Computed values

formula & symmetry & case & functional & remark & DOS within ~0.2 eV of EF [states/eV per atom] \\
\hline
tetragonal Ca5Ag & #123 & (1 1 0)-oriented surface, 10.7 Å thick film & DFT-r2SCAN & doubtful & 1.099 \\